- MnSe (manganese(II) selenide) (R-3m, #166), at the lattice parameters of MnS: PBE0 net magnetic moment μ 0.0 Bohr magnetons per atom
- PbO-type iron monotelluride: rev-vdW-DF2 net magnetic moment μ 1.0 Bohr magnetons per atom
- Fe2Co3Ni3 (P-4m2, #115): DFT-PBE net magnetic moment μ 1.5 Bohr magnetons per atom
- Mn6SiSnC2 (P4/mmm), +2.4% biaxial strain in the (001) plane, other dimensions held: DFT-PBEsol net magnetic moment μ 0.6 Bohr magnetons per atom
- LiVF3 (R-3, #148), -4.5% biaxial strain parallel to (0001), zero out-of-plane strain: WC net magnetic moment μ 0.0 Bohr magnetons per atom
- Cd3MnTe4 (Pmm2), +3% biaxial strain in the (001) plane: DFT (r2SCAN) net magnetic moment μ 0.0 Bohr magnetons per atom
- Sr2MnB2O6 (P21/c): PBE+U net magnetic moment μ 0.0 Bohr magnetons per atom
- NiCr2S2O10 (P-1): PBE+U net magnetic moment μ 0.3 Bohr magnetons per atom
- CdMnTe2 (Cm, #8), biaxial ε_∥ = -1.5%, (001) plane: mBJ net magnetic moment μ 0.0 Bohr magnetons per atom
- Sr2TiFeO6 (P4/mmm, #123): r2SCAN+rVV10 (remark: doubtful) net magnetic moment μ 0.4 Bohr magnetons per atom
- Ag2Co3F8 (R-3m): rev-vdW-DF2 net magnetic moment μ 0.7 Bohr magnetons per atom
- Cr4Pd4Ga2Si5 (I4/mmm): DFT-PBE net magnetic moment μ 0.6 Bohr magnetons per atom
- Mn2AsPS6, sheet, +6% biaxial strain in its plane: DFT-PBEsol (remark: doubtful: the run may have ended in a false, metastable or unconverged electronic or spin state) net magnetic moment μ 0.8 Bohr magnetons per atom
- Fe2PtNi (Pmmm, #47), biaxial ε_∥ = +0.8%, (010) plane: WC net magnetic moment μ 1.6 Bohr magnetons per atom
- Mn2Ag4GaSi (R-3m, #166): DFT-PBEsol net magnetic moment μ 1.0 Bohr magnetons per atom
- Al3V2As3 (R32, #155), moments aligned ferromagnetically: RPBE net magnetic moment μ 0.3 Bohr magnetons per atom